{"compound": "hydroxylated α-quartz SiO2(0001) (9.7 geminal silanols/nm²)", "system": "etch step (*O)2SiCl2 + HF(g) → (*O)SiCl2F + *OH (HF breaking the Si-O back bond), lateral cell size: 1.44 nm²", "method": "transition-state theory on HSE06-D3(BJ)//r2SCAN+rVV10 with a ωB97M-V cluster correction", "remark": "r2SCAN+rVV10 missed its lab check on barriers", "log10(r/s⁻¹) for barrier crossing per vacant site from the gas at 1 Torr and 25 °C": -18.0, "log10(r/s⁻¹) for barrier crossing per vacant site from the gas at 1 Torr and 250 °C": -9.3, "log10(r/s⁻¹) for barrier crossing per vacant site from the gas at 1 Torr and 600 °C": -4.6, "log₁₀ of the surface reaction rate constant k (s⁻¹) from the adsorbed state at 25 °C": -14.6, "log₁₀ of the surface reaction rate constant k (s⁻¹) from the adsorbed state at 250 °C": -3.0, "log₁₀ of the surface reaction rate constant k (s⁻¹) from the adsorbed state at 600 °C": 3.1}
{"compound": "Si(110), with one H on each top Si atom", "system": "etch step (*Si)(*SiH)2SiH + H2O(g) → (*Si)(*SiH)2Si(OH) + H2(g) (H2O replacing H), 1.25 nm² cell", "method": "transition-state theory on HSE06-D3(BJ)//r2SCAN+rVV10", "remark": "r2SCAN+rVV10 missed its lab check on barriers", "log10(r/s⁻¹) for barrier crossing per vacant site from the gas at 1 Torr and 25 °C": -21.6, "log10(r/s⁻¹) for barrier crossing per vacant site from the gas at 1 Torr and 250 °C": -11.4, "log10(r/s⁻¹) for barrier crossing per vacant site from the gas at 1 Torr and 600 °C": -5.9, "log₁₀ of the surface reaction rate constant k (s⁻¹) from the adsorbed state at 25 °C": -15.5}